DFT results

crystal; theory; remark; segregation energy referenced to the solute's lowest-energy site in bulk Ir (negative values favor segregation) [eV]
Al diffusion along the Σ5 (001) twist grain boundary in fcc Ir; GGA-PBEsol; the same calculation in r2SCAN missed its lab check; -0.25